Calculated properties

According to TASK, ordered LaAs₀.₈Sb₀.₂ (space group C2/m, monoclinic) has a calculated bandgap energy of 0.22 eV. At the r2SCAN meta-GGA level, a neutral arsenic-on-phosphorus antisite in ordered AlP₀.₅As₀.₅ (space group R3̄m, rhombohedral) (32-atom cell, μi = μi(pure element)) shows an E_form of 0.27 eV. At the BEEF-vdW level, a neutral Sc vacancy in ScZnVO4 (space group Imma) (28-atom cell) shows an electronic DOS in a window of about ±0.4 eV centered on the Fermi energy of 0.277 states/eV per atom, a spin polarization near the Fermi level of 98.43 %, a total magnetic moment per cell of 5 μ_B and a maximum local spin moment of 1.192 μ_B. According to r2SCAN meta-GGA, Zn₂Sn₄Pb₂SeS₇ (space group P1, triclinic) has a harmonic mean of the directional hole effective masses of 0.376 mₑ. At the r2SCAN meta-GGA level, a neutral Te-on-Zn antisite (site 2 of 3) in Hg2Zn5Te7 (space group I-4m2) (28-atom cell, from the pure elements) shows an E_form of 2.73 eV. According to DFT (PBEsol), a (100)-oriented surface of Co₂SrGeN (space group Cmcm, orthorhombic) (7.8 Å slab) has a work function φ of 3.75 eV. At the r2SCAN+D3(BJ)+SOC level, a neutral yttrium vacancy defect (next to 2 As, 1 Bi and 3 Sb) in Y₆As₂Sb₃Bi (space group P1̄, triclinic) (36 atoms/cell) shows an electronic DOS in a window of about ±0.4 eV centered on the Fermi energy of 0.261 states/eV per atom. According to rev-vdW-DF2, a nanosheet of NbZrSe₄ (space group P2/m, monoclinic) (2 monolayers) has an electronic DOS in a window of about ±0.2 eV centered on the Fermi energy of 0.459 states/eV per atom.